DFT results

Calculations on Mo(CO)6 adsorbed on methyl-terminated amorphous SiO₂ with residual OH (2.8 Si-CH₃ and 1.4 OH per nm²), a model of SiOCH (simulation cell cross-section 1.45 nm²) with r²SCAN+rVV10 (remark: one patch of a glass that a learned potential made; the slab may have a lower form) yield a dipole moment change per cell upon adsorption (positive end outward = positive) of -0.06 e Å, a ΔZPE for adsorption of 0.02 eV and a harmonic adsorption entropy at 250 °C and 1 bar of -171 J/(mol K).